Computed values

LaInGe2 (space group P-3m1) was studied in LDA, where its formation energy from the elements equals -0.49 eV per atom.